Computed values

zinc-blende cuprous chloride (110) in #216 (16.9-Å-thick slab) was studied in DFT-PBEsol, where its mean distance to the nearest neighbour equals 2.245 Å, its distance between the film's outermost nuclei equals 15.72 Å and its shortest distance between two atoms equals 2.214 Å.